Computed values

ωB97M-V//ωB97X-D3(BJ) gives the gas-phase oxidative addition Ir(EtCp)(CO) + CH3OH → IrH(CH3O)(EtCp)(CO) (remark: this method missed its lab check on transition metals' reaction enthalpies; strong spin-orbit coupling is left out) a ΔrH(298 K) of -146.6 kJ/mol, a Gibbs free energy of reaction at 100 °C and 1 bar of -73.7 kJ/mol, a Gibbs free energy of reaction at 200 °C and 1 bar of -53.8 kJ/mol, a Gibbs free energy of reaction at 300 °C and 1 bar of -34.0 kJ/mol and a Gibbs free energy of reaction at 400 °C and 1 bar of -14.4 kJ/mol.
LAK with a full core hole on r2SCAN geometries predicts that the mean spectrum of 8 random O atoms in amorphous In-Ga-O with In:Ga = 3:1 (defect-free, melt-quenched sample 8, broadened by 1 eV, energy scale aligned to the experimental peak of ZnO) (remark: such values missed their lab check; a learned potential made the glass) has a leading-edge position of the O K-edge XAS at σ_abs = 0.25 Mb of 531.65 eV, a center of gravity of the O K-edge absorption from 528 to 548 eV of 538.46 eV, a location of the 1st of 2 maxima in the O K-edge absorption cross-section of 533.8 eV and an E_peak (O K-edge XAS, 2nd of 2 peaks) of 539.1 eV.
r²SCAN gives V migration by the vacancy mechanism in Ni3Si (Pm-3m) (on Ni's site, paired with a vacancy of Ni, rich limits set by the pure elements or spontaneous vacancies, ignoring other compounds) (remark: this method missed its lab check; an upper bound; diffusion in real samples may be far faster) a Q with thermal equilibrium vacancies (Ni-rich limit) of 2.54 eV and a Q with thermal equilibrium vacancies (Si-rich limit) of 1.96 eV.
PBEsol on rescaled r2SCAN geometries gives a free-standing (112) slab, 1.13 nm thick, of tetragonal NbAs (I41md) (thickness: 10 atomic layers, termination: asymmetric (Nb on top), adsorbate: H (ordered, top side only), coverage: 3.2 atoms/nm²) (remark: this method missed its lab check on elements' work functions) a WF (avg. of top and bottom faces) of 4.26 eV.
ωB97M-V/C-PCM//B3LYP-D4 gives the aqueous cleavage of the Hf-O bond of Hf(OH)3-OHf(OH)3 (a cluster model of HfO2) by HF (4 further explicit waters, etchant at 1 mol/L, an alternative to the lowest path found, a path on which the metal first binds the new group) (remark: this method missed its lab check; the metal has fewer neighbors than in many solids, so may react far more easily than its film; the metal may hold too few waters; ωB97M-V's barriers on metals are below measured ones; forms with a further bridge, which can be much lower, were left out) a largest free energy barrier at 25 °C measured from the reactants or any preceding minimum of 55.3 kJ/mol.
optB88-vdW on rev-vdW-DF2 geometries predicts that an ordered monolayer of the amine C4H11N (R-NH2 → RNH2*, R = butyl) on bare WC(0001), ending in W (areal density 3.9 nm⁻², 2-molecule supercell) (remark: not checked against measurements) has a monolayer formation energy per molecule from the uncoated substrate and the vapor (negative values favorable) of -1.56 eV.
HSE06 on r2SCAN geometries gives an O atom (bonded to 3 Ga; 2.50 Å from the defect) at interstitial H (charge -1; as H on metal; nearest metals Ga at 1.5 Å, Ga at 2.3 Å, Ga at 2.9 Å, Ga at 3.3 Å and In at 3.4 Å) in amorphous In-Ga oxide (In:Ga = 1:5) (remark: such values missed their lab check; a learned potential made the glass; usually not the lowest form at this charge) a C_Q(¹⁷O) of 6.04 MHz.
HSE06 at r2SCAN's lattice gives a H–N defect pair (H_i–N_O) in rutile GeO2 (P42/mnm) (charge +1, Cs symmetry, local vibrational mode: the highest of 3, mainly a stretch of O-H) (remark: rough, as the stretch pulls hard on its neighbours) a harmonic vibrational frequency of 3395 cm^-1.
PBEsol gives the band of the O-H stretch of OH bonded to Si (2 modes per cell) at the reacting site before the step O-H* + O-Ru(C5H5)* → (O)2Ru* + CpH (earlier: RuCp2 binds at O-H and loses Cp as CpH) on amorphous SiO2 surface model (OH coverage = 4.1 nm⁻²) (cell area 1.5 nm²) (remark: one small patch, and a learned potential made the glass) a mean length of the bonds involved in the stretch of 0.971 Å.
r²SCAN gives Cr at the Σ5 (310)[001] symmetric tilt grain boundary in fcc Rh (substituting on the most open Rh site, one solute atom per 0.91 nm²) (remark: this method missed its lab check) an E_seg relative to a substitutional site in bulk Rh (negative if bound) of 0.11 eV.
transition-state theory with Eckart tunneling on PW6B95-D3(BJ)//ωB97X-D3(BJ) gives the gas-phase protolysis Pt(MeCp)(CH3)3 + CH3CH2OH → Pt(CH3CH2O)(MeCp)(CH3)2 + CH4 (remark: the same calculation in ωB97M-V missed its lab check on rates) a log₁₀ of the rate coefficient in cm³ molecule⁻¹ s⁻¹ at 100 °C in the high-pressure limit of -39.6, a log₁₀ of the rate coefficient in cm³ molecule⁻¹ s⁻¹ at 200 °C in the high-pressure limit of -34.6, a log₁₀ of the rate coefficient in cm³ molecule⁻¹ s⁻¹ at 300 °C in the high-pressure limit of -31.2 and a log₁₀ of the rate coefficient in cm³ molecule⁻¹ s⁻¹ at 400 °C in the high-pressure limit of -28.7.
PBEsol + transition-state theory with r2SCAN vibrations gives the W vacancy on Si-terminated C11b WSi2(112) (top atoms shifted to the lowest form found in the cut's own cell) (remark: the same calculation in r2SCAN missed its lab check on pure metals' adatoms; its lowest form is Si vacancy plus W vacancy plus Si adatom; a lower path may exist; may depend on the cell's size; this form of the face wouldn't be stable in equilibrium; may not be converged with the cell's size; an unusually large prefactor, for which the harmonic approximation is untested) a log10 of the surface mass-transport diffusivity δD (cm³/s) at 100 °C across [11-1], stoichiometric crystal of -83.2, a log10 of the surface mass-transport diffusivity δD (cm³/s) at 300 °C across [11-1], stoichiometric crystal of -56.2 and a log10 of the surface mass-transport diffusivity δD (cm³/s) at 400 °C across [11-1], stoichiometric crystal of -48.8.
r2SCAN on r2SCAN+rVV10 geometries gives a Hf atom (in Cl3Hf; bonded to 3 Cl, and to 2 F of the surface) of reacted HfCl4 (split into Cl3Hf (on F) and Cl (on Al)) on fluorinated α-Al2O3(1-102), with 8.2 terminal F and 8.2 bridging F per nm² (coverage 0.82 per nm²) (remark: the surface is metastable, as it has a lower form; other products may be lower) a ground-state QTAIM charge of Hf of 2.44 e, a Bader atomic charge q(Hf) in the core-hole final state, hole charge counted of 2.50 e and a core-hole-induced increase in the adsorbate's Bader electron count (overestimates CT) of 0.15.
DD-r2SCAN predicts that a vacancy–Mg defect pair (V_O–Mg_Al) in rhombohedral perovskite LaAlO3 (ground-state structure at each charge state q) (remark: rough, as the host's stress is far from linear; not checked against measurements) has a pressure coefficient of ε(0/-1) − EV of 2 meV/GPa and a pressure dependence of the (0/-1) level depth below EC, d(EC − ET)/dP of -11 meV/GPa.
HISS predicts that a substitutional F impurity at the S site in 2H-MoS2 (P63/mmc) (spin-polarized, total moment 0 μB at charge state +1 and 1 μB at charge state 0) (remark: the carrier changes its orbital on the way; from an extrapolated curve; such barriers missed their lab check, and real ones can be far lower) has a ΔEb for electron capture, q = +1 (classical, from potential energy curves along the configuration coordinate) of 0.57 eV.
r2SCAN+rVV10 gives the etch step O3(g) → O (on 1 C) + O2 (on 1 C) (O3 breaking its O-O bond) on bare diamond(100), with symmetric dimers (2×1) (1.01 nm² surface cell) (remark: not checked against measurements; its electronic state is in doubt; r2SCAN+rVV10's magnetism here may be an artefact) a reaction energy with the separated reactants as the zero of energy of -4.75 eV.
LDA on r2SCAN+rVV10 geometries predicts that a vacuum-separated ZrO2 (001) slab containing 6 cation planes and constructed from the non-centrosymmetric orthorhombic structure (space group Pca2_1) (polar c axis, 1 × 2 in-plane cell, 2 OH⁻/H⁺ pairs (OH⁻ added to the positive face, H⁺ to the negative face), 1 substitutional La_Zr and 1 interstitial H per 53 Å² cell, dopants at the positive face in its outermost cation layer) (remark: not checked against measurements) has a solution energy relative to hexagonal La2O3, H2O and monoclinic ZrO2 of -1.779 eV per La.
r²SCAN predicts that interstitial Zn in amorphous TaB2 (starting positions at the largest voids, after relaxation, mean over sites) (remark: not checked against measurements; a learned potential made the glass) has a solution energy with respect to elemental bulk Zn of 1.31 eV.
optB88-vdW on rev-vdW-DF2 geometries predicts that an ordered monolayer of C6H6O (R-OH → RO* + ½ H2, R = phenyl) on bare Ir(111) substrate (areal density 3.93 nm⁻², 2-molecule supercell) (remark: not checked against measurements; noisy by about 0.05 eV) has a bare-surface work function Φ0 of 5.78 eV.
r²SCAN gives an O atom (bonded to 1 In and 2 Ga; 3.55 Å from the defect) at an O vacancy (charge +2; the missing O was bonded to 3 Ga; nearest metals Ga at 1.9 Å, Ga at 2.1 Å, Ga at 2.4 Å, Ga at 3.3 Å and Ga at 3.3 Å) in amorphous In-Ga-Zn oxide (In:Ga:Zn = 1:3:2) (remark: such values missed their lab check; a learned potential made the glass; includes a lasting rearrangement of the glass) a C_Q(¹⁷O) of 5.03 MHz and an electric field gradient asymmetry parameter of 0.62.
r2SCAN+rVV10 gives wurtzite AlN with Mg on 6.25% of the cation sites and compensating vacancies on 2.08% of the N sites (no applied stress, one quasirandom Al45Mg3N47 supercell, single-domain homogeneous reversal by way of the h-BN-type structure) (remark: this method missed its lab check; real films switch at far lower fields) an Ec,int from the path's maximum slope, forward direction of 26.7 MV/cm and an intrinsic coercive field from max. dE/dP along the path, backward switching of 26.4 MV/cm.
PBEsol gives the band of the Si-O stretch of O bonded to Ga and Si (mixed with the Ga-O stretch of O bonded to Ga and Si; one mode per cell) at the reacting site before the step O-SiH3* + H2O → O-SiH2(OH)* + H2 (earlier: SiH3(NiPr2) binds at O-H and loses NiPr2 as HNiPr2) on amorphous InGaZnO4 surface model (OH coverage = 6.9 nm⁻²) (cell area 1.2 nm²) (remark: not checked against measurements; one small patch, and a learned potential made the glass; rough, from few k-points) a per-cell infrared absorption intensity summed over x and y in the surface plane of 330 km/mol.
r²SCAN gives Si on La's site next to a vacancy of La in hexagonal La2O3 (P-3m1) (charge -2, C1 but nearly Cs symmetry, local vibrational mode: the highest of 5, mainly a stretch of O-Si) (remark: its lab check passed, but had no case like this) an isotopic shift Δν in the harmonic approximation (³⁰Si relative to ²⁸Si at the Si atom of the defect) of -13.8 cm^-1 and a harmonic wavenumber shift Δν for ¹⁸O-for-¹⁶O substitution at one oxygen atom 1.64 Å from the defect's silicon of -14.0 cm^-1.
r2SCAN on HSE06 geometries gives a W–Al defect pair (W_Hf–Al_Hf) in HfZrO4 (Pc) (polar orthorhombic phase, Hf and Zr in alternate (001) planes, charge 0, spin 1/2, about C1 symmetry, nucleus: O with 1 Al at 2.07 Å, 2 Zr at 2.16 to 2.35 Å and 1 W at 2.23 Å, 2.23 Å from the atom with the most spin) (remark: in a test radical the isotropic part was over 25% off the all-electron value) an isotropic ¹⁷O hyperfine constant A_iso of -5.01 MHz and a ¹⁷O anisotropic hfi parameter (A∥ − a)/2 of -4.09 MHz.
ωB97M-V//ωB97X-D3(BJ) predicts that the gas-phase dissociative ionization e⁻ + ZrCl2(NMe2)2 → ZrCl2(NMe2) + NMe2⁺ (rearranged) + 2 e⁻ (remark: not checked against measurements) has a thermochemical threshold at 0 K of 9.54 eV.
harmonic transition-state theory on rev-vdW-DF2 predicts that the reaction Al(CH3)2Cl* → Al(CH3)Cl* + CH3* on Al/Rh-terminated RhAl(110) precovered with 3.0 PF3 per nm² (1.01 nm² cell) (remark: this method missed its lab check on clean surfaces' barriers; may be too fast, as any rise to the separated fragments isn't counted) has a lg(k_fwd/s⁻¹) at 200 °C of 12.4, a lg(k_fwd/s⁻¹) at 300 °C of 12.5, a lg(k_fwd/s⁻¹) at 400 °C of 12.5 and a log10 of the reactive sticking probability at 300 °C, assuming no blocking by the layer of 0.0.
r²SCAN predicts that a Si dangling bond (backed by three Si, a centre of the Pb family) with added Br near the interface of Si4O5N2 on Si(001) (at a depth of 0.9 Å in the Si from interface 1) (remark: one site in one model; the site was built around H, so may be tight; a lower structure may be missing; not checked against measurements) has an energy of passivation with Br2 molecules as the source or sink of atoms (EF midway between the Si VBM and CBM, negative if exothermic) of 0.08 eV and a passivation reaction energy ΔEr (products minus reactants, HBr source, 1/2 H2 by-product, EF at mid-gap of Si) of 0.62 eV.
LAK on r2SCAN geometries predicts that an O atom (bonded to 4 In; 3.43 Å from the defect) at an O vacancy holding one H (charge +1; as H on metal; the missing O was bonded to 4 In; nearest metals In at 2.1 Å, In at 2.1 Å, In at 2.4 Å, In at 2.5 Å and In at 3.5 Å) in In2O3 in the amorphous phase (remark: such values missed their lab check; a learned potential made the glass) has a C_Q(¹⁷O) of 1.15 MHz.
ωB97M-V/SMD//B3LYP-D4 predicts that the third transition state in the aqueous cleavage of the Sc-O bond of Sc(OH)2(H2O)-OSi(OH)3 (a cluster model of a silicate of Sc) by F⁻ (3 further explicit waters, etchant at 1 mol/L, a path on which the metal first binds the new group; at this point: Sc-O breaks) has a Sc-O Wiberg bond order (bond to the leaving group) of 0.07, a net atomic charge of the scandium centre from intrinsic atomic orbitals of 1.39 e and an IAO charge q(O) of the leaving atom of -0.89 e.
r2SCAN molecular dynamics predicts that the recoil ejection of AlBr2 from the surface of (110) surface of aluminum, initially bare, with 8.9 bromine atoms added per square nanometer (E_recoil = 2.983 eV applied to AlBr2 as a whole along the outward surface normal, 2 Al-Br surface bonds, Al 1.16 Å below the topmost atom, 0.90 nm² cell, 0 K, single trajectory, desorbing fragment = kicked atoms and any ligands dragged along, minus those lost) has a force opposing the fragment's departure at 31.23 fs of 1.97 eV/Å, a force opposing the fragment's departure at 66.3 fs of 2.29 eV/Å and a force opposing the fragment's departure at 128.63 fs of 0.60 eV/Å.
HSE06 predicts that interstitial H in amorphous In-Ga-Mg-O with an In:Ga:Mg atomic ratio of 1:1:1 (S3 (154-atom structural model)) (remark: a learned potential made the glass; not checked against measurements; the RPA puts such levels lower in energy) has a level depth EC − ε(+1/-1) with each charge at its own most stable site (charge -1 limited to the hydride form) of -0.57 eV and a CTL (+1/-1) depth from the CBM, most stable site at each charge of -0.25 eV.
HSE06 gives an O vacancy holding one H (charge 0; as H on metal; the missing O was bonded to 1 In and 2 Ga; nearest metals Ga at 1.7 Å, Ga at 2.1 Å, In at 3.0 Å, Ga at 3.2 Å and Ga at 3.3 Å) in a-In–Ga–Zn–O with cation ratio In:Ga:Zn = 1:4:1 (remark: not checked against measurements; a learned potential made the glass; it may ionize in a larger cell) an energy relative to the average of the two neighboring charge states (positive if this form is never stable) of 1.69 eV.